DFT results

Crystal	Symmetry	Theory	Result
LiClO<sub>4</sub>·H<sub>2</sub>O	C2/c, monoclinic	DFT-r2SCAN	nearest neighbours (H–O) 0.97 Å; nearest neighbours (Cl–O) 1.44 Å; nearest neighbours (Li–O) 2.06 Å
Y4Sb3Te	Pmmm	r²SCAN+rVV10	nearest neighbours (Y–Sb) 3.04 Å; nearest neighbours (Y–Te) 3.09 Å
Zr5CN4	I4/m	DFT-r2SCAN	nearest neighbours (Zr–C) 2.28 Å; nearest neighbours (Zr–N) 2.29 Å
W<sub>2</sub>O<sub>13</sub>P<sub>3</sub>	P-1, triclinic	r²SCAN+U	nearest neighbours (P–O) 1.49 Å; nearest neighbours (W–O) 1.68 Å
YC	C2/m, monoclinic	r²SCAN+rVV10	nearest neighbours (C–C) 1.44 Å; nearest neighbours (Y–C) 2.31 Å
NaLiCeCl6	P-31c	r²SCAN+rVV10	nearest neighbours (Li–Cl) 2.56 Å; nearest neighbours (Ce–Cl) 2.63 Å; nearest neighbours (Na–Cl) 2.79 Å
CdI2	P3m1	r²SCAN+rVV10	nearest neighbours (Cd–I) 2.99 Å
Ta<sub>2</sub>MnCa<sub>2</sub>O<sub>8</sub>	C2/c, monoclinic	r²SCAN+U	nearest neighbours (Ta–O) 1.86 Å; nearest neighbours (Mn–O) 2.13 Å; nearest neighbours (Ca–O) 2.21 Å
Ag<sub>2</sub>BaSbTe<sub>4</sub>	I222, orthorhombic	r²SCAN+rVV10	nearest neighbours (Ag–Te) 2.73 Å; nearest neighbours (Sb–Te) 2.87 Å; nearest neighbours (Ba–Te) 3.59 Å
ScP2S6	R3	r²SCAN+rVV10	nearest neighbours (P–S) 2.01 Å; nearest neighbours (Sc–S) 2.59 Å
Sn<sub>4</sub>SF<sub>6</sub>	Cmc2<sub>1</sub>, orthorhombic	r²SCAN+rVV10	nearest neighbours (Sn–F) 2.12 Å; nearest neighbours (Sn–S) 2.55 Å
RuCo<sub>2</sub>Mn	P4/mmm, tetragonal	DFT-r2SCAN	nearest neighbours (Co–Co) 2.56 Å; nearest neighbours (Mn–Ru) 2.56 Å